the (11-20) ZnMgSSe surface in R3m (6.0 Å film) was studied in PBE+D3(BJ) (remark: doubtful: it includes the strain energy of another functional's geometry), where its surface energy per unit area equals 0.71 J/m2. Within PBEsol, Ca<sub>4</sub>Sb<sub>2</sub>Se in P-6m2 is found to have an a-axis length of 4.951 Å, a unit-cell parameter c of 11.20 Å, a density of 3.372 g/cm³, a mean nearest-neighbor separation of 2.958 Å and a minimum atomic pair distance r<sub>min</sub> of 2.808 Å. Within PBEsol, nitrogen on the oxygen site (next to 1 Ge and 2 Si) in GeSiO<sub>4</sub> in Cmmm (under +2% of biaxial strain in the (001) plane ({001} on the underlying tetragonal axes), 25% N) is found to have a total spin magnetic moment of the cell of 1 μ_B. Within r²SCAN, HgCdS<sub>2</sub> in R3m is found to have an a-axis length of 4.178 Å, a unit-cell parameter c of 20.41 Å, a density of 6.091 g/cm³, a mean nearest-neighbor separation of 2.552 Å and a mean interatomic distance between cadmium and its 4 nearest neighbouring atoms of 2.547 Å. the (10-10) Al<sub>3</sub>ScO<sub>6</sub> surface in P-3m1 (10.9 Å film) was studied in rigid-ion Morse (force field), where its surface energy per unit area equals 1.94 J/m2. the (11-20) rubidium hexafluoroarsenate surface in R-3 (11.7 Å film) was studied in LAK (remark: doubtful: it includes the strain energy of another functional's geometry), where its surface energy per unit area equals 0.17 J/m2. Within PBE, the (001) calcium iodide surface in Pnnm (11.4 Å film) is found to have a theoretical E<sub>g</sub> of 3.49 eV. In the lab, bulk CaI2 (P-3m1) shows a band gap of 6.0 eV. Within PBE, the (010) facet of Ge3SSeTe in Cm, no. 8 (8.0 Å slab) is found to have a surface energy per unit area of 0.19 J/m2. Within PBEsol, Ti<sub>2</sub>BC in P2<sub>1</sub>/m (remark: without LO-TO splitting) is found to have a highest-frequency Γ mode without LO–TO splitting of 768 cm-1. A neutral molybdenum vacancy (site 1 of 2) in MoSiC<sub>2</sub> in P3m1 (32-atom cell, from the pure elements) was studied in PBE (remark: doubtful: the cell isn't fully relaxed), where its formation energy E<sub>f</sub> equals 3.37 eV. Within LDA, the (001) B1 indium nitride surface (14.0 Å film) is found to have an electronic density of states near the Fermi level (within about 0.2 eV) of 0.179 states/eV per atom. Ir<sub>2</sub>MnTiBr<sub>12</sub> in C2 was studied in LDA, where its largest local spin magnetic moment μ<sub>spin</sub> equals 4.128 μ_B. A neutral gallium vacancy (next to 1 As and 3 P) in Ga<sub>3</sub>PAs<sub>2</sub> in P3m1 (under +0.5% of biaxial strain in the (0001) plane ({111} on the underlying cubic axes), 24-atom cell, from the pure elements) was studied in PBE (remark: doubtful), where its formation energy E<sub>f</sub> equals 3.67 eV. Within PBEsol, the (010) surface of Cd5SeTe4 in R3m (9.3 Å film) (remark: doubtful: it includes the strain energy of another functional's geometry) is found to have a surface energy per unit area of 0.26 J/m2. the (111) Ag<sub>3</sub>Ta surface in Pm-3m (9.6 Å film) was studied in PBE, where its surface energy per unit area equals 0.85 J/m2. Within PBEsol, yttrium on the scandium site (site 2 of 2) in Al<sub>2</sub>Sc<sub>3</sub>N<sub>5</sub> in C2/m (1 in 9) is found to have an a-axis length of 10.16 Å, a b of 3.065 Å, a unit-cell parameter c of 7.546 Å, a mean dopant–neighbour distance over the 6 closest atoms of 2.286 Å and an atomic volume change ΔΩ/Ω<sub>0</sub> of 2.186 %.